DFT results

Compound	Theory	Remark	E_form [eV]
three-coordinated O vacancy next to the La dopant in the polar phase of HfO₂ (Δμ(O) = −3 eV)	DFT-HSE06	Fermi level 2 eV below the conduction edge	2.77